DFT results

Calculations on the reaction Ti* + 4 F* + HI(g) → Ti vacancy + TiF3I(g) + HF(g) at a top Ti atom (originally bonded to 4 O and 2 F) on fluorinated anatase TiO2(101) with an F coverage of 10.3 nm⁻² (1.16 nm² surface cell) with RPBE//r²SCAN+rVV10 (remark: r2SCAN+rVV10 missed its lab check on which materials etch) yield a total reaction energy per atom removed of 1.52 eV. Calculations on the reaction Cu* + Cl* + N2H4(g) → Cu vacancy + CuCl(N2H4)(g) at a top Cu atom (originally bonded to 3 Cl) on (110)-oriented CuCl surface (1.60 nm² surface cell) with ωB97M-V//r²SCAN+rVV10 (remark: not checked against measurements; the whole slab distorted, so it may not be the real surface) yield a total reaction energy per atom removed of 1.02 eV. Calculations on the reaction Al* + 3 F* + 3 CF3COOH(g) → Al vacancy + Al(CF3COO)3(g) + 3 HF(g) at a top Al atom (originally bonded to 5 F) on five-coordinate site of α-AlF3(01-12) (1.92 nm² surface cell) with HSE06-D3(BJ)//r²SCAN+rVV10 (remark: r2SCAN+rVV10 missed its lab check on which materials etch) yield a total reaction energy per atom removed of 5.19 eV. With r²SCAN+rVV10, we obtain for the reaction Ni* + 2 F* + 2 Hhfac(g) → Ni vacancy + Ni(hfac)2(g) + 2 HF(g) at a top Ni atom (originally bonded to 5 F) on (110)-oriented NiF2 surface (1.20 nm² surface cell) (remark: this method missed its lab check on which materials etch; a structure isn't fully relaxed; another spin state is close in energy) a total reaction energy per atom removed of 3.57 eV. Calculations on the reaction Hf* + 4 F* + 4 SiH4(g) → Hf vacancy + HfH4(g) + 4 SiH3F(g) at a top Hf atom (originally bonded to 6 F) on (-111)-oriented HfF4 surface (1.78 nm² surface cell) with rev-vdW-DF2//r²SCAN+rVV10 (remark: r2SCAN+rVV10 missed its lab check on which materials etch) yield a total reaction energy per atom removed of 7.36 eV. With ωB97M-V//r²SCAN+rVV10, we obtain for the reaction Hf* + 4 Cl* + 2 Hacnac(g) → Hf vacancy + HfCl2(acnac)2(g) + 2 HCl(g) (acnac = 4-iminopent-2-en-2-olate) at a top Hf atom (originally bonded to 4 O and 3 Cl) on chlorinated m-HfO2(-111), Cl areal density 9.2 × 10¹⁴ cm⁻² (1.31 nm² surface cell) (remark: r2SCAN+rVV10 missed its lab check on which materials etch; includes the strain of a crowded layer; may include a rearrangement of the surface) a total reaction energy per atom removed of 0.90 eV. With rev-vdW-DF2//r²SCAN+rVV10, we obtain for the etch reaction MgF2(s) + 2 CH3SH(g) → Mg(SCH3)2(g) + 2 HF(g) of MgF2(s) in P42/mnm (remark: only r2SCAN+rVV10 has a lab check's verdict) a total reaction energy per atom removed of 5.25 eV. With RPBE//r²SCAN+rVV10, we obtain for the etch reaction SnF4(s) + 4 HNMe2(g) → Sn(NMe2)4(g) + 4 HF(g) of SnF4(s) in I4/mmm (remark: only r2SCAN+rVV10 has a lab check's verdict) a total reaction energy per atom removed of 3.24 eV. With HSE06-D3(BJ)//r²SCAN+rVV10, we obtain for the reaction Pd* + 2 Cl* + 2 NMe3(g) → Pd vacancy + PdCl2(NMe3)2(g) at a top Pd atom (originally bonded to 4 Cl) on α-PdCl2(110) (1.55 nm² cell) (remark: not checked against measurements) a total reaction energy per atom removed of 2.07 eV. With ωB97M-V//r²SCAN+rVV10, we obtain for the reaction Zr* + 4 F* + N2H4(g) → Zr vacancy + ZrF4(N2H4)(g) at a top Zr atom (originally bonded to 6 F) on β-phase ZrF4(100) (1.54 nm² surface cell) (remark: not checked against measurements) a total reaction energy per atom removed of 2.41 eV. Calculations on the etch reaction MgO(s) + 2 HCl(g) + 2 NMe3(g) → MgCl2(NMe3)2(g) + H2O(g) of MgO(s) in Fm-3m with RPBE//r²SCAN+rVV10 (remark: only r2SCAN+rVV10 has a lab check's verdict) yield a total reaction energy per atom removed of -1.05 eV. Calculations on the etch reaction CuCl2(s) + 2 PEt3(g) → CuCl2(PEt3)2(g) of CuCl2(s) in C2/m with HSE06-D3(BJ)//r²SCAN+rVV10 (remark: only r2SCAN+rVV10 has a lab check's verdict) yield a total reaction energy per atom removed of -1.09 eV. Calculations on the etch reaction CdF2(s) + 2 HCOOH(g) → Cd(HCOO)2(g) + 2 HF(g) of CdF2(s) in Fm-3m with RPBE//r²SCAN+rVV10 (remark: only r2SCAN+rVV10 has a lab check's verdict) yield a total reaction energy per atom removed of 1.01 eV. With ωB97M-V//r²SCAN+rVV10, we obtain for the reaction Hf* + 4 F* + NH3(g) → Hf vacancy + HfF4(NH3)(g) at a top Hf atom (originally bonded to 6 F) on glassy HfOF2 (1.39 nm² surface cell) (remark: not checked against measurements; one site of one small amorphous model) a total reaction energy per atom removed of 1.95 eV. With ωB97M-V//r²SCAN+rVV10, we obtain for the etch reaction ZnCl2(s) + Htfac(g) → ZnCl(tfac)(g) + HCl(g) (tfac = trifluoroacetylacetonate) of bulk ZnCl2 in Pna21 (remark: only r2SCAN+rVV10 has a lab check's verdict) a total reaction energy per atom removed of 1.67 eV. With r²SCAN+rVV10, we obtain for the etch reaction 1/2 La2O3(s) + 3 HCl(g) + 2 CO(g) → LaCl3(CO)2(g) + 1.5 H2O(g) of La2O3(s) in P-3m1 (remark: the last uptake includes an O atom's return to its site) a total reaction energy per atom removed of -0.42 eV.